formula, system, method, remark, result
clean Ru(0001) surface, "HfCl4 adsorbed on a full inhibitor layer of bis(dimethylamino)dimethylsilane (bound by SiMe2(NMe2)2 → SiC6H17N2* + ½ H2; 1.9 per nm²), 1.57 nm² of surface per supercell", transition-state theory on r2SCAN+rVV10, not checked against measurements; with estimated vibrations, "Arrhenius desorption activation energy of the intact molecule at 250 °C 0.79 eV; log10 of the attempt frequency for molecular desorption in s⁻¹ at 250 °C 17.6; log10[k_des,mol (s⁻¹)] at 150 °C 8.1; log10[k_des,mol (s⁻¹)] at 250 °C 9.9; log10[k_des,mol (s⁻¹)] at 350 °C 11.2"
amorphous HfO2 with 6.7 OH per nm², "Mo(C6H6)2 adsorbed, 1.19 nm² cell", transition-state theory on HSE06-D3(BJ)//r2SCAN+rVV10, not checked against measurements; a structure isn't fully relaxed; one patch of a glass that a learned potential made, "Arrhenius desorption activation energy of the intact molecule at 250 °C 1.25 eV; log10[k_des,mol (s⁻¹)] at 150 °C 1.5; log10[k_des,mol (s⁻¹)] at 250 °C 4.4; log10[k_des,mol (s⁻¹)] at 350 °C 6.3; log10[k_des,mol (s⁻¹)] at 450 °C 7.7"
"TiN (100), bare", "MoCl5 adsorbed on a full inhibitor layer of butylphosphonic acid (bound by BuPO3H2 → PC4H10O3* + ½ H2; 5.6 per nm²), less one molecule per cell,, 1.78 nm² of surface per supercell", transition-state theory on r2SCAN+rVV10, "not checked against measurements; each molecule is taken to wait as the bound ion; the adsorbed precursor is ionized, so this holds only at about one per cell; with estimated vibrations", "Arrhenius desorption activation energy of the intact molecule at 400 °C 1.59 eV; log10 of the attempt frequency for molecular desorption in s⁻¹ at 400 °C 16.8; log10[k_des,mol (s⁻¹)] at 250 °C 1.5; log10[k_des,mol (s⁻¹)] at 400 °C 5.0; log10[k_des,mol (s⁻¹)] at 550 °C 7.1"
hydroxylated monoclinic ZrO2(-111) with 4.5 bridging OH nm⁻², "dichlorobis(cyclopentadienyl)hafnium adsorbed, 1.33 nm² of surface per supercell", transition-state theory on HSE06-D3(BJ)//r2SCAN+rVV10, not checked against measurements; includes a rearrangement of the surface, "Arrhenius desorption activation energy of the intact molecule at 250 °C 1.89 eV; log10[k_des,mol (s⁻¹)] at 150 °C -4.3; log10[k_des,mol (s⁻¹)] at 250 °C 0.0; log10[k_des,mol (s⁻¹)] at 350 °C 2.9; log10[k_des,mol (s⁻¹)] at 450 °C 5.0"
amorphous SiO2 with 4.1 OH/nm², "trichloro(cyclopentadienyl)hafnium adsorbed on a full inhibitor layer of acetic acid (bound by AcOH + OH* → C2H3O2* + H2O; 3.4 per nm²), 1.45 nm² of surface per supercell", transition-state theory on optB88-vdW//r2SCAN+rVV10, not checked against measurements; one patch of a glass that a learned potential made; the slab has a lower form; with estimated vibrations, "Arrhenius desorption activation energy of the intact molecule at 250 °C 1.00 eV; log10[k_des,mol (s⁻¹)] at 150 °C 7.6; log10[k_des,mol (s⁻¹)] at 250 °C 9.9; log10[k_des,mol (s⁻¹)] at 350 °C 11.4"
clean W(110) surface, "tetrakis(ethylmethylamido)hafnium adsorbed on a full inhibitor layer of acetylacetone (enol) (bound by Hacac → C5H7O2* + ½ H2; 2.7 per nm²), 1.48 nm² of surface per supercell", transition-state theory on optB88-vdW//r2SCAN+rVV10, not checked against measurements; with estimated vibrations, "Arrhenius desorption activation energy of the intact molecule at 250 °C 0.98 eV; log10[k_des,mol (s⁻¹)] at 150 °C 8.8; log10[k_des,mol (s⁻¹)] at 250 °C 11.0; log10[k_des,mol (s⁻¹)] at 350 °C 12.5"
bare Mo(110), "diethylzinc adsorbed on a full inhibitor layer of aniline (bound by aniline → C6H6N* + ½ H2; 2.6 per nm²), less one molecule per cell,, 1.54 nm² cell", transition-state theory on rev-vdW-DF2//r2SCAN+rVV10, not checked against measurements; with estimated vibrations, "Arrhenius desorption activation energy of the intact molecule at 250 °C 1.56 eV; log10[k_des,mol (s⁻¹)] at 150 °C -0.8; log10[k_des,mol (s⁻¹)] at 250 °C 2.7; log10[k_des,mol (s⁻¹)] at 350 °C 5.1"
amorphous TiO2 with 4.1 OH per nm², "tetrakis(dimethylamido)hafnium adsorbed on a full inhibitor layer of acetylacetone (enol) (bound by Hacac + OH* → C5H7O2* + H2O; 2.0 per nm²), less one molecule per cell,, 1.46 nm² cell", transition-state theory on rev-vdW-DF2//r2SCAN+rVV10, not checked against measurements; one patch of a glass that a learned potential made; with estimated vibrations, "Arrhenius desorption activation energy of the intact molecule at 250 °C 1.41 eV; log10[k_des,mol (s⁻¹)] at 150 °C 7.1; log10[k_des,mol (s⁻¹)] at 250 °C 10.4; log10[k_des,mol (s⁻¹)] at 350 °C 12.5"
amorphous WO3 with 4.1 OH per nm² (a model of tungsten's native oxide), "HfCl4 adsorbed on a full inhibitor layer of acetic acid (bound by AcOH + OH* → C2H3O2* + H2O; 3.4 per nm²), less one molecule per cell,, 1.46 nm² cell", transition-state theory on rev-vdW-DF2//r2SCAN+rVV10, not checked against measurements; a structure isn't fully relaxed; one patch of a glass that a learned potential made; with estimated vibrations, "Arrhenius desorption activation energy of the intact molecule at 250 °C 1.11 eV; log10[k_des,mol (s⁻¹)] at 150 °C 3.8; log10[k_des,mol (s⁻¹)] at 250 °C 6.3; log10[k_des,mol (s⁻¹)] at 350 °C 8.0"
β-Si3N4(0001) with 6.0 × 10¹⁴ cm⁻² OH and 6.0 × 10¹⁴ cm⁻² NH, "tetrakis(dimethylamido)molybdenum adsorbed, 1.50 nm² of surface per supercell", transition-state theory on r2SCAN+rVV10, not checked against measurements; the slab has a lower form, "Arrhenius desorption activation energy of the intact molecule at 250 °C 0.83 eV; log10 of the attempt frequency for molecular desorption in s⁻¹ at 250 °C 17.8; log10[k_des,mol (s⁻¹)] at 150 °C 8.0; log10[k_des,mol (s⁻¹)] at 250 °C 9.9; log10[k_des,mol (s⁻¹)] at 350 °C 11.1; log10[k_des,mol (s⁻¹)] at 450 °C 12.0"
clean Pt(111) surface, "dimethylbis(methylcyclopentadienyl)hafnium adsorbed, 1.07 nm² of surface per supercell", transition-state theory on optB88-vdW//r2SCAN+rVV10, "not checked against measurements; a lower, reacted state exists; its electronic state is in doubt", "Arrhenius desorption activation energy of the intact molecule at 250 °C 1.75 eV; log10[k_des,mol (s⁻¹)] at 150 °C -1.0; log10[k_des,mol (s⁻¹)] at 250 °C 3.0; log10[k_des,mol (s⁻¹)] at 350 °C 5.7; log10[k_des,mol (s⁻¹)] at 450 °C 7.6"
amorphous Al2O3 with 7.2 OH/nm², "MoOF4 adsorbed on a full inhibitor layer of acetylacetone (enol) (bound by Hacac + OH* → C5H7O2* + H2O; 3.6 per nm²), less one molecule per cell,, 1.11 nm² of surface per supercell", transition-state theory on r2SCAN+rVV10, not checked against measurements; one patch of a glass that a learned potential made; the slab has a lower form; with estimated vibrations, "Arrhenius desorption activation energy of the intact molecule at 400 °C 1.21 eV; log10 of the attempt frequency for molecular desorption in s⁻¹ at 400 °C 18.0; log10[k_des,mol (s⁻¹)] at 250 °C 6.3; log10[k_des,mol (s⁻¹)] at 400 °C 9.0; log10[k_des,mol (s⁻¹)] at 550 °C 10.6"